## polar orthorhombic (Pca21) HfO2 with Al on 6.25% of the cation sites and W on 3.12% of the cation sites, 0 GPa, one Hf29Al2WO64 quasirandom supercell, lowest of the unconstrained ferroelectric switching paths found, 32 formula units
HSE06 on r²SCAN+rVV10 geometries results
calculated electronic band gap (at the transition state): 4.34 eV

## single platinum atom on the (0001) face of osmium
RPBE results
remark: the same calculation in r2SCAN+rVV10 missed its lab check on metal adatoms
adsorption energy referenced to the isolated gas-phase atom (negative if bound): -4.922 eV

## amorphous Ga-Zn oxide (Ga:Zn = 1:1), O atom (bonded to 2 Ga and 1 Zn; 3.25 Å from the defect) at interstitial H (charge +1; as a hydroxyl; nearest metals Ga at 2.3 Å, Ga at 2.3 Å, Zn at 2.4 Å, Ga at 2.7 Å and Zn at 3.0 Å)
r2SCAN meta-GGA results
remark: not checked against measurements; a learned potential made the glass; includes a lasting rearrangement of the glass; without the cell's charged background, about 0.2 eV higher per unit of positive charge; with the core hole its sign may differ
O 1s binding energy shift in the initial-state approximation, relative to the O mean in the pristine film: 0.05 eV
O 1s BE shift (initial state only, same atom, defective minus pristine): -0.04 eV

## polar orthorhombic (Pca21) HfO2 with Sc on 6.25% of the cation sites and Mo on 3.12% of the cation sites, stress-free, one quasi-random Hf29Sc2MoO64 cell, uniform polarization reversal with oxygen crossing the cation planes, through Pbcm
HSE06 on r²SCAN+rVV10 geometries results
calculated electronic band gap (at the transition state): 3.09 eV

## crystalline InGaZnO4 (R3m) at a substitutional Mn doping level of 1.4×10²¹/cm³ (In-site fraction 11.1%), Ga and Zn on separate crystal planes, periodically arranged neutral dopants, cell fixed to the undoped r2SCAN one, spin-orbit interaction omitted
r2SCAN meta-GGA results
remark: not checked against measurements
centroid of the majority-spin Mn d resonance in the conduction band, measured from the valence band maximum: 2.13 eV
bottom of the Mn d level in the majority-spin channel of the conduction band, relative to the valence band maximum: 2.11 eV
maximum energy of the majority-spin Mn d-like conduction-band resonance above E_VBM: 2.18 eV
percent occupancy of the majority-spin Mn d resonant level in the conduction band: 0.0 %
fraction on Mn of the Mn d level in the majority-spin conduction band: 61 %

## AuAl2 in Fm-3m, vacancy-mediated migration of In, Al-site substitutional–vacancy pair, vacancy also on the Al site
optB86b-vdW on r²SCAN geometries results
remark: not checked against measurements
solute–vacancy binding enthalpy at 0 K (positive when the pair is bound): 0.17 eV

## reactant adduct in the vapor-phase ligand-exchange step MoH2(O)Cl2 + AlH3 → MoH3(O)Cl + AlH2Cl, calculated as a singlet
PBE0-D3(BJ)//ωB97X-D3(BJ) results
remark: not checked against measurements
enthalpy relative to the separated reactants at 298 K: -115.2 kJ/mol

## cubic BN (F-43m) doped with Se on 6.25% of the N sites (5.3×10²¹ cm⁻³), periodically repeated neutral dopants, lattice constants fixed at the undoped r2SCAN values, no SOC
LAK on r²SCAN geometries results
remark: not checked against measurements; the Fermi level is uncertain
height of the Fermi level above the conduction band bottom: 0.931 eV

## bulk InAs (F-43m) in which 1.56% of the arsenic sites are occupied by tin (impurity density 2.8×10²⁰ cm⁻³), ordered doping with neutral centers, lattice parameters constrained to undoped r2SCAN+rVV10 values, excluding spin-orbit coupling
r2SCAN meta-GGA results
remark: not checked against measurements; its carriers are neither clearly free nor bound
E_C(doped) − E_C(undoped) with the host cores aligned: 0.048 eV
Bloch spectral weight of the CB edge: 98 %
tin character of the conduction band edge: 0.5 %

## clean θ-TaN(0001) slab terminated in Ta, ordered monolayer of the phosphonic acid C8H19O3P (R-PO(OH)2 → RPO3H* + ½ H2, R = octyl)
optB88-vdW on rev-vdW-DF2 geometries results
remark: this kind of calculation missed its lab check; at one density or more, a head's P has sunk onto the metal, so it's no plain phosphonate; at one density or more, a packing that reacted further is lower, so the layer may not last; at one density or more, a proton has passed between the heads, so the equation gives their average form
SAM packing density with the lowest energy per adsorbate (3.36 vs 3.84 vs 4.48): 3.84 molecules/nm²

## amorphous InZnO_x (In/Zn = 1/3), H atom (neighbours In at 1.76 Å (which has 4 O); nearest O at 2.56 and 2.76 Å) at interstitial H (charge -1; as H on metal; nearest metals In at 1.8 Å, Zn at 2.5 Å, Zn at 2.6 Å, Zn at 2.7 Å and Zn at 3.2 Å)
r2SCAN meta-GGA results
remark: such values missed their lab check, which had only other elements; a learned potential made the glass; usually not the lowest form at this charge
²H QCC (C_Q): 0.055 MHz
EFG asymmetry parameter η: 0.12

## alpha-Al2O3, V_O-Ge_Al associate, spin-polarized, total moment 1 μB at charge state -2 and 0 μB at charge state -3
DD-r²SCAN results
remark: the same atoms are lower as another defect; a lower electronic state was found; such values missed their lab check
vertical optical emission energy, conduction band to defect, charge -2 before capture: 0.47 eV
vertical excitation energy from the defect level to the CBM, initial charge state -3: 3.31 eV
vertical emission energy for radiative capture of a hole by the defect in charge state -3: 6.84 eV
vertical valence-band-to-defect transition energy, initial charge -2: 9.68 eV

## orthorhombic Hf0.5Zr0.5O2 capacitor with TiN(111) electrodes and an excess of 5.6 oxygen atoms per nm², added N atom (bonded to 3 Ti at 2.08 to 2.12 Å and 1 Zr at 2.10 Å; 1.3 Å outside the electrode's outer plane that the polarization points away from) at N on O's site (1.3 Å outside the electrode's outer plane that the polarization points away from) in a stack
LAK ΔSCF on r²SCAN geometries results
remark: atoms' shifts narrowly missed their lab check; one small model of the interface; the oxide has a head-to-head domain wall
N 1s BE (vs. E_F, calibrated to one measured line): 396.60 eV
N 1s binding energy shift with respect to the average peak position within the electrode without the defect: -0.30 eV

## gaseous Ta(NtBu)H3, name: (tert-butylimido)trihydridotantalum
G0W0@ωB97X-D3(BJ)//ωB97X-D3(BJ) results
remark: not checked against measurements
negative of the energy of occupied level 1 relative to vacuum, counted from the highest, degenerate levels grouped: 9.9 eV
negative of the energy of occupied level 2 relative to vacuum, counted from the highest, degenerate levels grouped: 11.0 eV
negative of the energy of occupied level 3 relative to vacuum, counted from the highest, degenerate levels grouped: 12.2 eV
negative of the energy of occupied level 4 relative to vacuum, counted from the highest, degenerate levels grouped: 12.4 eV
negative of the energy of occupied level 5 relative to vacuum, counted from the highest, degenerate levels grouped: 12.7 eV
negative of the energy of occupied level 6 relative to vacuum, counted from the highest, degenerate levels grouped: 13.2 eV

## chlorine substituting for oxygen in amorphous indium gallium zinc oxide (In:Ga:Zn = 3:2:1), O site coordinated by one Ga (1.89 Å), one Zn (1.94 Å) and two In (2.18, 2.49 Å) in the pristine host
HSE06 hybrid DFT results
remark: a learned potential made the glass; not checked against measurements; one site in one model; includes a lasting rearrangement of the glass
Fermi level, counted upwards from the conduction band minimum, at which the ion takes two electrons and parts into a neutral O vacancy and a distant ion (charge +1): 0.74 eV

## Ga3AlP4 in P-43m, Ta_Ga, chemically ordered alloy
r²SCAN with HSE06 band edges results
0–0 transition energy for electron capture starting from charge state +1: 1.27 eV
structural relaxation energy after a defect of charge +1 captures an electron: 0.11 eV
photoluminescence linewidth at 300 K for recombination of a conduction-band electron with the defect in charge state +1: 0.18 eV